| Crystal | Symmetry | System | Method | Remark | Result |
|---|---|---|---|---|---|
| LaAl2Ge2 | P-3m1, No. 164 | - | DFT (PBEsol) | - | density of states within about 0.2 eV of the Fermi energy 0.365 states/eV per atom |
| MoWAl | I4mm, No. 107 | on the lattice of MoCrAl | DFT (PBE) | - | density of states within about 0.2 eV of the Fermi energy 0.854 states/eV per atom; ⟨vF⟩ 3.196 10⁵ m/s |
| Al2GeSiO7 | Cm, No. 8 | - | WC | doubtful | hole effective mass (harmonic mean over directions) 1.843 m₀ |
| MgAl2O4 | Imma, No. 74 | - | DFT (LDA) | - | calculated Eg (direct) 4.668 eV |
| CuInO2 | Pna21, No. 33 | - | DFT (PBE) | - | E − E(P4mm) -221.1 meV atom⁻¹ |
| Hf3Sn3N8 | R-3m, No. 166 | +2% biaxial strain in the (11-20) plane | DFT (PBE) | - | cell volume per atom 14.0 Å³/atom |
| Al3PAs2 | P3m1 | -1.2% biaxial strain in the (0001) plane | DFT (PBEsol) | - | ε⊥ (normal to the (0001) plane) 0.669 % |
| La2YLuO6 | P3m1 | - | SevenNet-l3i5 (machine-learned potential) | without LO-TO splitting | maximum zone-center phonon frequency (no LO-TO splitting) 525 1/cm |
| ZrTaW4N6 | P3m1 | +0.5% biaxial strain in the (0001) plane | DFT (PBE) | - | density of states within about 0.4 eV of the Fermi energy 0.429 states/eV per atom |
| Ge5C7 | Cm, No. 8 | -0.75% biaxial strain in the (010) plane | DFT (r2SCAN) | - | cell volume per atom 12.2 Å³/atom |
| Ti2IrCo2Al | Amm2, No. 38 | +1.5% biaxial strain in the (100) plane, other dimensions held | vdW-DF-cx | - | density of states within about 0.2 eV of the Fermi energy 0.769 states/eV per atom; energy relative to the unstrained structure 7.336 meV atom⁻¹; average in-plane normal stress (+ tensile, − compressive) 5.770 GPa |
| Ca2Ni6P5 | I4/mmm, No. 139 | +3% uniaxial strain along [001], other dimensions held | DFT (PBEsol) | - | density of states within about 0.4 eV of the Fermi energy 0.582 states/eV per atom; energy relative to the unstrained structure 8.280 meV atom⁻¹; σ (uniaxial, tension positive) 6.427 GPa |